Ir6NiCr (P4/mmm) | r2SCAN+SOC | magnetic anisotropy energy density: -2.88 MJ/m³ | MCA energy: -0.98 meV per magnetic atom
Rh6CrMo (P4/mmm) | r2SCAN+SOC | magnetic anisotropy energy density: -0.087 MJ/m³ | MCA energy: -0.060 meV per magnetic atom
Rh4Fe3Sc (P4/mmm) | r2SCAN+SOC | magnetic anisotropy energy density: -0.13 MJ/m³ | MCA energy: -0.031 meV per magnetic atom
Ni3Mn2Si (P63/mmc) | r2SCAN+SOC | magnetic anisotropy energy density: 0.25 MJ/m³ | MCA energy: 0.055 meV per magnetic atom